Simulation summary

- Ti8GaC4 (310) [I4/m, No. 87], outermost layer Ti, subsurface Ti: DFT-r2SCAN E_surf 2.12 J/m^2
- cubic Sc2O3 [Ia-3], Al on Sc's site next to Mg on Sc's site: DFT-HSE06 total spin moment for q = 0 1 Bohr magnetons, total spin moment for q = -1 0 Bohr magnetons
- Ta4SiC2 [Cmcm], (001) surface, ending in half a plane of TaSi over Ta: DFT-r2SCAN work function Φ 4.17 eV
- BaSbO2Cl [Cmcm, No. 63], substitutional S on the Cl site (SCl): r2SCAN with HSE06 band edges (0/-) CTL above the VBM 1.25 eV, (0/-) CTL below the CBM 2.73 eV
- ZrCu4Ag [F-43m], (111) surface, ending in 3 Cu over Ag and, on the other side, ending in Zr over Cu: DFT-r2SCAN mean specific surface energy 1.83 J/m^2, average isotropic surface stress (positive = tensile) 1.1 N/m
- GaAl2As3 (33-1) [Cc, No. 9], outermost layer GaAl2As3, subsurface GaAl2As3, from the bulk band edges: DFT-r2SCAN electron affinity χ 3.67 eV
- SiC [P6_3mc, No. 186], C-site vacancy (VC), Wyck. 2a, frac. coords. 0 0 0.17, most defect-favoring growth limit: r2SCAN with HSE06 band edges (remark: further charges may be stable) midgap formation energy 3.64 eV
- Al2CS [I-42d, No. 122], S-site vacancy (VS): r2SCAN with HSE06 band edges (remark: further charges may be stable) number of unpaired electrons (q = +2) 0.00, number of unpaired electrons (q = +1) 1, number of unpaired electrons (q = 0) 0.00